First-principles data

At the PBE+D3(BJ) level, Hf3VS8 (P2/m) shows a net magnetization of 0.1 μB/atom.